Task: estimate the r²SCAN molecular dynamics result for the recoil ejection of WH from the surface of clean W(110) surface after addition of 14.2 H/nm² (outward normal recoil on the WH moiety as a whole, bridging ligands shared with neighbours included, surface coordination 10 W-W/2 W-H/2 H-W, W 1.10 Å down from the highest atom, 0.85 nm² surface cell, 0 K, 11.74 eV, one trajectory, ejecta defined as the kicked atoms with ligands still bound, less any that have separated).
Answer: magnetic moment within the departing fragment's atomic spheres (at 164.26 fs) 4.42 μB, magnetic moment within the departing fragment's atomic spheres (at 211.7 fs) 4.50 μB and magnetic moment within the departing fragment's atomic spheres (at 263.62 fs) 4.54 μB

Task: estimate the rev-vdW-DF2 result for cyclo[CCHCHCH(O)CHCH]* + O* → cyclo[CCCHCH(O)CHCH]* + OH* on Ir(100) (remark: this method missed its lab check; the barrier may be too low, as DFT didn't follow the whole path).
Answer: activation barrier from the separately adsorbed reactants 1.29 eV

Task: estimate the LDA on r²SCAN+rVV10 geometries result for an unsupported 6-cation-layer slab model of the rutile (P42/mnm) TiO<sub>2</sub> (110) surface (2×1 lateral cell (38 Å²), no adsorbates, 1 substitutional Si at Ti sites, dopants in the film centre) (remark: not checked against measurements).
Answer: solution energy (taking up α-cristobalite and giving off rutile TiO2) 0.804 eV per Si and magnitude of the change on doping in the vacuum-level step 0.15 eV

Q: What does hybrid DFT (HSE06) give for the O<sub>i</sub>-O<sub>N</sub> complex in β-silicon nitride (at the N site with 3 Si neighbors (average distance 1.73 Å), spin moment 1 μB in the 0 charge state and 0 μB in the -1 charge state)?
A: The mass-weighted displacement ΔQ between the charge states (0/-1) is 3.11 amu^½ Å and the largest displacement of an atom between the charge states (0/-1) is 0.38 Å.

Task: estimate the PW6B95-D3(BJ)//ωB97X-D3(BJ) result for the gas-phase conversion of Al(C<sub>2</sub>H<sub>5</sub>)<sub>2</sub>(CH<sub>3</sub>O) to Al(C<sub>2</sub>H<sub>5</sub>)(CH<sub>3</sub>O)<sub>2</sub> via protonolysis by CH<sub>3</sub>OH with release of C<sub>2</sub>H<sub>6</sub> (remark: the same calculation in ωB97M-V missed its lab check on activation energies).
Answer: activation enthalpy at 298 K (from separated reactants, singlet path) -16.9 kJ/mol

Q: What does r²SCAN+rVV10 give for the reaction Si-CH3 + HBr → Si-Br + CH4 of one molecule with one Si-CH3 bond in low-k organosilicate glass (SiCOH) with a 1:3 CH3:Si ratio (Si<sub>30</sub>C<sub>10</sub>O<sub>55</sub>H<sub>30</sub> supercell) (once the molecule has reacted with one 1.83 Å bond taken as typical, where the attacked silicon was bonded to 3 O and 1 C and the departing carbon to 3 H and 1 Si, making angles of 109°, 111° and 112° with the bond) (remark: the glass is a bond-switching model)?
A: The Bader charge of the attacked Si is 3.16 e and the Bader charge of the molecule's Br is -0.71 e.

Q: What does DFT (r2SCAN) give for zinc-blende SiC (3C, F-43m) with 3.12% S substitution on the Si sublattice (1.5×10²¹ dopants/cm³) (non-SOC calculation, ordered array of charge-neutral dopants, undoped r2SCAN cell parameters, dopant point group 3m) (remark: not checked against measurements)?
A: The theoretical mean energy of the impurity band in the gap (above the valence band edge) is 1.27 eV, the theoretical bottom of the impurity band in the gap (above the valence band edge) is 0.90 eV, the theoretical top of the impurity band in the gap (above the valence band edge) is 1.41 eV, the filling of the impurity band in the gap is 100 %, the share on S of the impurity band in the gap is 24 % and the share on S's neighbors of the impurity band in the gap is 37 %.

Q: What does ωB97M-V//ωB97X-D3(BJ) give for the gas-phase dissociative electron attachment e⁻ + MgH(NEt2) → Mg(NEt2)⁻ + H (remark: not checked against measurements)?
A: The thermochemical threshold energy at 0 K is 2.03 eV.

Task: estimate the B3LYP-D4/C-PCM result for the first intermediate in the aqueous cleavage of the Si-O bond of Si(CH3)2-O in the ring Si(CH3)2O(SiH2O) (a cluster model of a low-k organosilicate) by H3PO4 (3 further explicit waters, etchant at 1 mol/L, associative path; at this point: adduct).
Answer: Si-O distance (bond to the leaving group) 1.763 Å

Task: estimate the BEEF-vdW on rescaled rev-vdW-DF2 geometries result for Al/Co-terminated CoAl(110) with one Al atom 4.1 Å below the surface replaced by Sc (remark: the same calculation in rev-vdW-DF2 missed its lab check on pure metals).
Answer: substitution energy (Sc taken from solid Sc, Al returned to solid Al) 0.68 eV

Task: estimate the transition-state theory on rev-vdW-DF2//r²SCAN+rVV10 result for the reaction O-H* + O-SiMe2Cl* → (O)2SiMe2* + HCl (later ligand exchange; following O-H* + SiMe2Cl2 → O-SiMe2Cl* + HCl; the grafted Si is bonded to one O of the surface) on amorphous SiO2 with 4.1 OH per nm² (1.45 nm² cell) (remark: r2SCAN+rVV10 missed its lab check on barriers; one patch of a glass that a learned potential made).
Answer: log10 of the rate constant of crossing the barrier in s⁻¹ (100 °C) -5.1, log10 of the rate constant of crossing the barrier in s⁻¹ (200 °C) -1.5, log10 of the rate constant of crossing the barrier in s⁻¹ (300 °C) 0.7 and log10 of the rate constant of crossing the barrier in s⁻¹ (400 °C) 2.3

Q: What does hybrid DFT (HSE06) give for Co on La's site in hexagonal La2O3 in P-3m1 (charge +2, spin 3, about Cs symmetry, nucleus: O with 5 La at 2.67 to 2.81 Å and 4 O at 2.96 to 2.98 Å, 3.35 Å from the atom with the most spin) (remark: a lower, rearranged state exists)?
A: The isotropic ¹⁷O hyperfine coupling a is -6.54 MHz, the axial ¹⁷O hyperfine coupling b (A∥ = a + 2b) is -21.3 MHz, the quadrupole coupling eQVzz/h of ¹⁷O is -15.9 MHz, the field-gradient asymmetry η is 0.01, the net spin on the atom (in its Voronoi cell) is 0.892 electrons and the net s spin on the atom (in its PAW sphere) is 0.012 electrons.

Task: estimate the DFT (r2SCAN) result for nitrogen interstitial close to the SiO<sub>2</sub>/Si<sub>3</sub>N<sub>4</sub> interface (1.1 Å into the amorphous SiO2 from interface 2, bonded to 1 N + 1 Si at charge +1, bonded to 3 Si at charge -3, Fermi level at the VBM of amorphous Si3N4, against N2 molecules) (remark: one site in one model; includes a wider rearrangement of the stack; the defect moves or rebonds away from this site; not converged with the cell's size; not checked against measurements).
Answer: formation energy (charge -2) 5.69 eV

Q: What does DFT (r2SCAN) give for a Zn atom (neighbours O at 1.88, 1.90, 1.94 and 2.20 Å; nearest metal Ga at 2.83 Å; 3.06 Å from the defect) at interstitial H (charge +1; as a hydroxyl; nearest metals Ga at 2.4 Å, Ga at 2.8 Å, Ga at 2.8 Å, Zn at 2.8 Å and Ga at 2.9 Å) in amorphous In-Ga-Zn oxide (In:Ga:Zn = 1:2:1) (remark: not checked against measurements; a learned potential made the glass; includes a lasting rearrangement of the glass; without the cell's charged background, about 0.2 eV higher per unit of positive charge; with the core hole its sign may differ)?
A: The initial-state Zn 1s binding-energy shift (relative to its element's mean in the defect-free film) is -0.36 eV and the initial-state Zn 1s binding-energy shift (relative to the same atom without the defect) is -0.54 eV.

Task: estimate the rev-vdW-DF2 result for an ordered monolayer of the alcohol C8H18O (R-OH → RO* + ½ H2, R = octyl) on pristine (111) facet of Pt (areal density 3.75 nm⁻², 1-molecule supercell) (remark: this kind of calculation missed its lab check; such tilts were far too large).
Answer: tilt of the tails from the surface normal 50 degrees

Q: What does PBE0-D3(BJ)/SMD//B3LYP-D4 give for the aqueous oxidation of the Si-Si bond of SiH2-SiH2 in the ring SiH2(SiH2)5 (a cluster model of amorphous silicon) by peracetic acid (one-step oxidation pathway at c<sub>etchant</sub> = 1 M, model with 3 additional explicit H₂O) (remark: this method missed its lab check)?
A: The Gibbs energy barrier at 25 °C (largest rise from the reactants or any minimum reached first) is 104.5 kJ/mol and the log10 of the Eyring rate per bond in s⁻¹ (25 °C, 1 mol/L of etchant) is -5.5.

Q: What does DD-RSH-CAM give for a Re<sub>Zn</sub> center in ordered inverse spinel zinc orthostannate in P4<sub>1</sub>22 (at the 4a Wyckoff position with 6 O nearest neighbours, average distance 2.13 Å) (remark: a further charge may be stable)?
A: The lowest stable charge is 0.00 e.

Q: What does hybrid DFT (HSE06) give for the C<sub>O</sub>-Ba<sub>Hf</sub> complex in monoclinic hafnium oxide (charge +1, spin 1/2, on the O site with 3 Hf at a mean 2.08 Å, about C1 symmetry, nucleus: O with 1 C at 1.40 Å and 3 Hf at 2.23 to 2.40 Å, 1.4 Å from the atom with the most spin) (remark: this charge is never the stable one)?
A: The net p spin on the atom (in its PAW sphere) is 0.068 electrons.

Task: estimate the DFT (r2SCAN) result for Ru on the Si site at the coincidence interface between tetragonal MoSi<sub>2</sub>(110) and Ti-terminated TiN(111) (one solute atom per 0.71 nm², with TiN strained 0.9% and 0.6% to fit a 4:9 surface-cell match at 0.1° rotation) (remark: not checked against measurements; an idealized interface, with no sites tried inside the TiN; may not be fully relaxed; the conductor would break within itself first).
Answer: free-surface segregation energy from a substitutional site in bulk MoSi2 (negative if bound) (solute on the MoSi2 fracture surface) -3.38 eV

Q: What does DFT (r2SCAN) give for Cr at the (11-24)[1-100] symmetric tilt grain boundary in hcp Ru (substituting for Ru 1.2 Å from the boundary plane, one solute atom per 0.65 nm²) (remark: this method missed its lab check)?
A: The segregation energy from a substitutional site in bulk Ru (negative if bound) is -0.32 eV.

Task: estimate the ωB97X-D3(BJ) result for the exchange reaction SnHCl<sub>3</sub>(g) + BH<sub>3</sub>(g) → SnH<sub>2</sub>Cl<sub>2</sub>(g) + BH<sub>2</sub>Cl(g).
Answer: activation entropy at 298 K and 1 bar (from separated reactants, singlet path) -146.1 J/(mol K) and zero-point contribution to the activation enthalpy (from separated reactants, singlet path) 12.7 kJ/mol

Q: What does TASK on r²SCAN geometries give for the F-43m CdTe host with antimony incorporated at 3.12% of the tellurium lattice positions (4.5×10²⁰ cm⁻³) (periodic dopant array, charge state q = 0, cell fixed to the undoped r2SCAN+rVV10 lattice, no SOC) (remark: the same calculation in HSE06 missed its lab check)?
A: The rise of the absorption edge (undoped host with as many holes in rigid bands) is 0.241 eV, the optical effective mass (undoped host with as many holes in rigid bands) is 0.619 m_e and the unscreened plasma energy (undoped host with as many holes in rigid bands) is 1.00 eV.

Task: estimate the DFT (r2SCAN) result for Al on Si's site with added H near the interface of nitrided SiO2 on 4H-SiC(11-20) (depth 2.1 Å in 4H-SiC, interface 1) (remark: one site in one model; its depth differs with its charge; not checked against measurements).
Answer: binding energy (positive if bound) relative to interstitial H 6.8 Å into the 4H-SiC (Fermi level at the VBM of 4H-SiC) 2.77 eV, binding energy (positive if bound) relative to interstitial H 6.8 Å into the 4H-SiC (Fermi level at mid-gap of 4H-SiC) 2.86 eV and binding energy (positive if bound) relative to interstitial H 6.8 Å into the 4H-SiC (Fermi level at the CBM of 4H-SiC) 0.42 eV

Task: estimate the DFT (r2SCAN) result for the N<sub>O</sub>-N<sub>O</sub> complex in anatase (titanium dioxide) (charge +4, C2 symmetry, atom: the other of the defect's two N, with 1 N and 2 Ti as neighbours).
Answer: single-atom (Einstein) wavenumber (stiffest axis, with all other atoms held) 1659 cm-1, single-atom (Einstein) wavenumber (middle axis, with all other atoms held) 359 cm-1 and single-atom (Einstein) wavenumber (softest axis, with all other atoms held) 261 cm-1